{"formula": "dried amorphous SiO2, with strained, exposed Si and 1.4 free OH per nm²", "case": "N atom (bonded to 2 C and Si, and to Si of the surface) of intact adsorbed SiMe3(NMe2), coverage 0.69 per nm²", "xc": "PBEsol ΔSCF on r2SCAN+rVV10 geometries", "remark": "not checked against measurements; one small patch, and a learned potential made the glass; the surface is metastable, as it has a lower form", "E_B(N 1s) − E_B(N 1s of N bonded to 2 C and one Si in SiMe3(NMe2) gas) [eV]": 2.31}
{"formula": "Ru(0001), with a full layer of H in fcc hollows", "case": "N atom (in C5H9N2, which has no bond to the surface; bonded to 3 C; one of 2 alike) of reacted 1,3-dimethylimidazol-2-ylidene (turned into C5H9N2 (with H from the slab, with no bond to the surface)), coverage 0.99 per nm²", "xc": "PBEsol ΔSCF on r2SCAN+rVV10 geometries", "remark": "not checked against measurements; other products may be lower; a charge-transfer final state, so the main line may lie higher", "core-level N 1s binding-energy shift (relative to N bonded to 3 C in gaseous IMe, after adding the adsorbate-free surface's work function) [eV]": 0.94}
{"formula": "bare NiAl(110)", "case": "N atom (bonded to 2 C and Si, and to Al of the surface) of intact adsorbed SiH3(NEt2), coverage 1.08 per nm²", "xc": "r2SCAN ΔSCF on r2SCAN+rVV10 geometries", "remark": "not checked against measurements", "core-level N 1s binding-energy shift (relative to N bonded to 2 C and Si in gaseous SiH3(NEt2), after adding the adsorbate-free surface's work function) [eV]": -0.09, "initial-state part of the N 1s shift (relative to N bonded to 2 C and Si in gaseous SiH3(NEt2), after adding the adsorbate-free surface's work function) [eV]": 2.43, "final-state (screening) part of the N 1s shift (relative to N bonded to 2 C and Si in gaseous SiH3(NEt2), after adding the adsorbate-free surface's work function) [eV]": -2.52}
{"formula": "bare CoSi2(111), ending in a Si-Co-Si trilayer", "case": "N atom (in C6H18N3Si; bonded to 2 C and Si, and to Si of the surface; one of 2 alike) of reacted SiH(NMe2)3 (split into C6H18N3Si (on Co and Si) and H (on Co)), coverage 0.91 per nm²", "xc": "r2SCAN ΔSCF on r2SCAN+rVV10 geometries", "remark": "not checked against measurements; other products may be lower", "N 1s binding energy shift with respect to N bound to 2 C and one Si in gaseous tris(dimethylamino)silane after addition of the adsorbate-free substrate's work function [eV]": 1.15, "initial-state part of the N 1s shift (relative to N bonded to 2 C and Si in gaseous SiH(NMe2)3, after adding the adsorbate-free surface's work function) [eV]": 3.73, "final-state (screening) part of the N 1s shift (relative to N bonded to 2 C and Si in gaseous SiH(NMe2)3, after adding the adsorbate-free surface's work function) [eV]": -2.58}
{"formula": "hydroxylated α-Al2O3 (0001) facet with bridge-bonded OH at a surface concentration of 15.3/nm²", "case": "N atom (bonded to 2 C and Zr; accepting an H bond from O; one of 3 alike) of intact adsorbed Zr(NMe2)4, coverage 0.73 per nm²", "xc": "PBEsol ΔSCF on r2SCAN+rVV10 geometries", "remark": "not checked against measurements", "N 1s BE shift vs. N bonded to 2 C and Zr in TDMAZ vapor [eV]": -0.90}
{"formula": "OH- and H-passivated Si(100)-2×1 (one of each per dimer, OH lining one side of the row and H the other)", "case": "N atom (in C5H9N2, which has no bond to the surface; bonded to 3 C; one of 2 alike) of reacted 1,3-dimethylimidazol-2-ylidene (turned into C5H9N2 (with H from the slab, with no bond to the surface)), coverage 0.85 per nm²", "xc": "HSE06 ΔSCF on r2SCAN+rVV10 geometries", "remark": "not checked against measurements; other products may be lower; less sure, as electrons probably drifted into a level that the hole pulls down", "core-level N 1s binding-energy shift (relative to N bonded to 3 C in gaseous IMe) [eV]": 1.05}
{"formula": "(-111)-oriented monoclinic ZrO2 after surface hydroxylation (4.5 × 10¹⁴ OH/cm² in bridging sites)", "case": "N atom (in C6H18HfN3; bonded to 2 C and Hf) of the adsorbed product of the step O-H* + Hf(NMe2)4 → O-Hf(NMe2)3* + HNMe2, coverage 0.75 per nm²", "xc": "r2SCAN ΔSCF on r2SCAN+rVV10 geometries", "remark": "not checked against measurements; the product may have lower forms", "N 1s core-level shift with respect to N bound to 2 C and Hf in gas-phase Hf(NMe2)4 [eV]": -0.73, "nitrogen 1s chemical shift (initial-state part, relative to nitrogen bonded to 2 C and Hf in TDMAH vapour) [eV]": 0.16, "ΔBE_final-state(N 1s) vs. N bonded to 2 C and Hf in Hf(NMe2)4(g) [eV]": -0.89}
{"formula": "a-Si3N4 surface at coverages of 4.3 nm⁻² for NH2 and 4.3 nm⁻² for NH", "case": "N atom (bonded to H and 2 C, and to Si of the surface; donating an H bond to N) of intact adsorbed HNMe2, coverage 0.86 per nm²", "xc": "PBEsol ΔSCF on r2SCAN+rVV10 geometries", "remark": "not checked against measurements; one small patch, and a learned potential made the glass; the surface is metastable, as it has a lower form", "core-level N 1s binding-energy shift (relative to N bonded to H and 2 C in gaseous HNMe2) [eV]": -0.83}
{"formula": "Si3N4 on the polar faces of Al0.25Ga0.75N", "case": "N atom (bonded to 3 Si at 1.61 to 1.72 Å; 3.4 Å from the defect's centre; 5.6 Å into the amorphous Si3N4 from the interface at the N face (000-1) of Al0.25Ga0.75N) at an N vacancy (charge -1; 3.4 Å into the amorphous Si3N4 from the interface at the metal face (0001) of Al0.25Ga0.75N) in a stack", "xc": "PBEsol ΔSCF on HSE06 geometries", "remark": "atoms' shifts narrowly missed their lab check; one small model of the interface", "N 1s core-level shift (CLS) referenced to the same atom in the defect-free cell [eV]": -0.83, "N 1s binding-energy shift excluding final-state screening, vs. the same atom with no defect [eV]": -1.01, "final-state relaxation contribution to the N 1s BE shift vs. the same atom with no defect [eV]": 0.18}
{"formula": "clean Ir(111) surface", "case": "N atom (bonded to N and C, and to Ir of the surface) of intact adsorbed benzotriazole, coverage 0.98 per nm²", "xc": "RPBE ΔSCF on r2SCAN+rVV10 geometries", "remark": "not checked against measurements", "core-level N 1s binding-energy shift (relative to N bonded to N and C in gaseous benzotriazole, after adding the adsorbate-free surface's work function) [eV]": -0.97}
{"formula": "MgO", "sg": "Fm-3m", "case": "H-N pair (H_i–N_O), charge 0, atom: N with 1 H at 1.01 Å and 6 Mg at 2.10 to 2.21 Å, part of the defect", "xc": "PBEsol ΔSCF on r2SCAN geometries", "remark": "such values missed their lab check", "N 1s core-level binding energy shift relative to substitutional N on the O site in charge state -1 [eV]": 2.67}
{"formula": "wurtzite GaN", "sg": "P63mc", "case": "Mg-B pair (Mg_Ga–B_Ga), charge -1, atom: N with 1 B at 1.59 Å, 2 Ga at 1.96 to 1.97 Å and 1 Mg at 2.09 Å, 1.6 Å from the defect", "xc": "HSE06 ΔSCF on r2SCAN geometries", "remark": "such values missed their lab check", "N 1s XPS chemical shift relative to the defect-free host [eV]": -0.79}